First-principles data

We ran GGA-PBE on ordered Sn₀.₃Ge₀.₄Si₀.₃ (Cm) (under biaxial strain of -1.6% in the (100) plane) and found that its E(ε) − E(0) is 5.622 meV atom⁻¹ and its mean in-plane normal stress in the tension-positive convention is -2.113 GPa. We ran GGA-PBEsol on InGaTeSe (Ima2) (+2% uniaxial strain along [100], other dimensions held) and found that its E(ε) − E(0) is 2.507 meV atom⁻¹ and its uniaxial stress (+ tensile, − compressive) is 1.490 GPa. When ordered SnGe₁.₅Si₀.₅N₄ (Pm) ((001) biaxial strain, ε_∥ = +2%, ε_⊥ = 0) is calculated with GGA-PBE, the E(ε) − E(0) is 9.992 meV atom⁻¹ and the mean in-plane normal stress in the tension-positive convention is 5.950 GPa. When ordered PbS₀.₇₅Se₀.₂₅ (Cmmm) (under biaxial strain of +1.5% in the (001) plane) is calculated with LDA, the E(ε) − E(0) is 3.807 meV atom⁻¹ and the mean in-plane normal stress in the tension-positive convention is 1.600 GPa. When cubic ScN (-2.4% strain applied along the [110] axis) is calculated with SevenNet-l3i5 (machine-learned potential), the E(ε) − E(0) is 7.439 meV atom⁻¹ and the uniaxial stress (+ tensile, − compressive) is -8.774 GPa. When ordered TaW₀.₅Mo₁.₅C₃ (Cm) (+4.5% strain applied along the [001] axis) is calculated with PET-OMat-S (machine-learned potential), the E(ε) − E(0) is 19.63 meV atom⁻¹ and the uniaxial stress (+ tensile, − compressive) is 12.30 GPa. We ran PET-OMat-S (machine-learned potential) on ordered In₀.₂Ga₀.₄Al₀.₄N (Cm) (+0.8% strain applied along the [001] axis) and found that its E(ε) − E(0) is 0.373 meV atom⁻¹ and its uniaxial stress (+ tensile, − compressive) is 1.256 GPa. We ran PET-OMAD-S (machine-learned potential) on ordered Mg₀.₅Zn₀.₅WO₄ (P2) (+1% strain applied along the [001] axis) and found that its E(ε) − E(0) is 0.695 meV atom⁻¹ and its uniaxial stress (+ tensile, − compressive) is 2.000 GPa.